DFT results

| compound | symmetry | case | functional | remark | result |
|---|---|---|---|---|---|
| HgSb2 | P-3m1 | neutral N_i center, 27-atom cell, Sb-rich | r²SCAN+rVV10 | doubtful: it includes the strain energy of another functional's geometry | formation energy 1.75 eV |
| Cs2ZnSnTe4 | I-42m | (100) surface, 4.5 Å film | PBEsol | - | ionization potential (IP) 5.13 eV |
| Nb3Ca2SrO9 | P-3m1 | - | PBEsol | doubtful: the cell and its end members may not have kept one structure | SrNbO3–CaNbO3 mixing energy (Pm-3m endmembers as reference) -0.033 meV atom⁻¹ |
| TiV2Si6 | C222 | - | LDA | doubtful: it includes the strain energy of another functional's geometry | enthalpy of formation -0.59 eV per atom |
| titanium dioxide-II | Pbcn | Mn_Ti center, 1 in 8 | PBEsol | - | energy of substitution 4.41 eV |
| MnFeCoNi | I-4m2 | neutral Fe-on-Ni antisite, 32-atom cell | PBEsol | doubtful | mean outward relaxation of the nearest neighbours around the defect -0.012 angstrom; maximum host-atom displacement Δr_max 0.029 angstrom |
| Ti2ZrTe6 | P-31m | Ta_Ti center, 1 in 6 | LDA | - | electronic DOS in a window of about ±0.4 eV centered on the Fermi energy 0.527 states/eV per atom |
| YPo | Fm-3m | - | HSE06 | - | electronic DOS in a window of about ±0.4 eV centered on the Fermi energy 0.618 states/eV per atom |